Calculated properties

compound; symmetry; case; method; remark; result; measured
clausthalite (lead monoselenide); -; -3.6% strain applied along the [111] axis; GGA-PBEsol; -; "energy relative to the unstrained cell 5.325 meV/atom; uniaxial stress, positive in tension -1.593 GPa"; -
K₂SnZn₂Te₄; #12; -; DFT-LDA; doubtful; mean electron effective mass 0.44 m_e; -
V₅RuSi₂; #115; -; GGA-PBEsol; -; "lowest optical phonon at the zone centre (negative if imaginary) 198.2 cm⁻¹; resistivity from phonons at 300 K (in the basal plane) 49.17 μΩ cm; resistivity from phonons at 300 K (along c) 39.33 μΩ cm; electron-phonon coupling constant λ 0.373; electrons' mean free path at 300 K 3.853 nm"; -
VTa₄; #166; -; GGA-PBEsol; -; computed band gap 0.00 eV; -
KrCl₂ (krypton dichloride); #136; -; BEEF-vdW; -; volume 49.1 Å³/atom; -
TaPd5; Cmmm; +2.4% biaxial strain in the (010) plane; HSE12s+SOC; -; "density of states within about 0.2 eV of the Fermi level 0.383 states/eV per atom; energy relative to the unstrained cell 12.26 meV/atom; mean in-plane stress, positive in tension 4.948 GPa"; -
CaIrAl₃; #107; -; GGA-PBEsol; -; "lowest optical phonon at the zone centre (negative if imaginary) 110.2 cm⁻¹; resistivity from phonons at 300 K (in the basal plane) 20.84 μΩ cm; resistivity from phonons at 300 K (along c) 27.45 μΩ cm; electron-phonon coupling constant λ 0.648; electrons' mean free path at 300 K 5.298 nm"; -
trigonal elemental selenium; #152; +1.5% (0001) biaxial strain; HSE06+D3(BJ); -; computed band gap 1.74 eV; unstrained Se (gray, helical chains, P3121): band gap = 1.84 eV
Ga₃AlSbN₃; #6; -; HSE; -; computed band gap 0.00 eV; -
CaMgF4; I41/a; -; GGA-PBEsol; -; static dielectric constant 19.9; -
RhCu4Al5; P4/m; -; HSE; -; formation energy -0.45 eV/atom; -
ordered MgS₀.₆Se₀.₄; #8; -; DD-PBE0; -; computed smallest direct gap 4.565 eV; -
Y₂C₃N₆; #12; -4.5% biaxial strain parallel to (001), zero out-of-plane strain; r²SCAN; -; computed smallest direct gap 2.842 eV; -
SnPb₂SiO₈; #10; -; SCAN; doubtful: it includes the strain energy of another functional's geometry; formation energy -1.53 eV/atom; -
SrNiSeO6; P312; -; HISS+SOC; -; bulk modulus 134 GPa; -
Ta2Ti2GeSi; P4mm; -; vdW-DF3-opt1; doubtful: it includes the strain energy of another functional's geometry; formation energy -0.52 eV/atom; -
Cs₂K₂OI₂; #139; -; HSE; -; computed band gap 2.66 eV; -
Ga₄AlP₄As; #44; -; optB86b-vdW; -; hole mass (harmonic mean over directions) 0.225 m_e; -
Sc3Pd2Ga; P4/mmm; -; PBEsol+SOC; doubtful: the average over energy may be far from the value at the Fermi level itself, and can even change the other way; density of states within about 0.2 eV of the Fermi level 0.656 states/eV per atom; -
ZrCuAl; #187; -; r²SCAN; doubtful: two programs disagree under PBEsol; "mean distance to the nearest neighbour 2.586 Å; lattice constant c 6.581 Å"; -
Mg₂ScWS₃O₃; #1; -; r²SCAN; doubtful: a missing or small moment may come from starting with too little spin, or none; density of states within about 0.2 eV of the Fermi level 0.320 states/eV per atom; -
CsNaOsO₄; #82; -; HSE; -; volume 24.0 Å³/atom; -
H₃F₂; #1; under 4.5 GPa; PET-OMAD-S+D3(BJ) (machine-learned potential); -; lowest optical phonon at the zone centre (negative if imaginary) 71.71 cm⁻¹; -
CaF2-type cobalt disilicide; -; +2% (111) biaxial strain; r²SCAN; -; phonon-limited resistivity at 300 K 10.3 μΩ cm; unstrained CoSi2 (fluorite, Fm-3m): resistivity = 15 μΩ cm (298 K, approximate)
LaBiO₄; #88; -; SevenNet-l3i5 (machine-learned potential); -; volume 15.3 Å³/atom; -
Ti₆NbMoC₄; #160; -; SOGGA; -; formation energy -0.61 eV/atom; -
MgSnF6; Fm-3m; at 16 GPa; LC-ωPBE; -; computed smallest direct gap 14.47 eV; -
MoWO5; Amm2; -; r²SCAN; -; formation energy -2.14 eV/atom; -
ZnGa₂GeN₄; #25; -; r²SCAN; -; "lowest optical phonon at the zone centre (negative if imaginary) 133.7 cm⁻¹; mean lattice thermal conductivity at 300 K 62.56 W/(m K); mean lattice thermal conductivity at 300 K with a single isotope of each element 68.09 W/(m K)"; -
Hf₂SnPtSe₈; #156; -; HSEsol; -; computed smallest direct gap 1.635 eV; -
SrBa₂Br₅Cl; #8; -; PET-OMAD-S (machine-learned potential); without LO-TO splitting; highest zone-center phonon frequency 140 cm-1; -
FeAs₂O; #26; -; r2SCAN+D3(BJ); -; net magnetic moment 0.00 μB/atom; -